## rutile SnO₂, Ir(Sn) defect, global-minimum configuration found for each charge state
HSE06 results
remark: the supercell may bias an open shell's anisotropy; not checked against measurements
lowest principal value of the force dipole tensor at defect charge q = +2, Fermi level at the top of the valence band (positive when it dilates the crystal): -9.1 eV
P2 (principal elastic dipole components ordered P1 ≤ P2 ≤ P3, positive = expansive), q = +2, EF = E_VBM: -5.3 eV
highest principal component of the elastic dipole tensor, P_max (charge state +2, Fermi level at the valence band maximum, positive for expansion of the host): -2.6 eV

## zircon-type HfSiO₄, Vac(O)–Si(Hf) complex, global-minimum configuration found for each charge state
HSE06 results
remark: not checked against measurements
algebraically smallest eigenvalue of Pij, the elastic dipole tensor, in the 0 charge state (positive if the crystal expands): -22.5 eV
median of the three elastic dipole tensor eigenvalues for the defect with charge 0 (positive when the crystal tends to expand): -10.4 eV
largest eigenvalue of the defect force-dipole tensor at charge 0 (positive when the defect expands the lattice): 1.3 eV